First-principles data

According to HSE06, a-Se-Sb-Ge-Si (17 at.% Sb, 8 at.% Ge and 8 at.% Si, balance Se) (remark: a learned potential made the glass) has a calculated gap without tail states of 2.296 eV.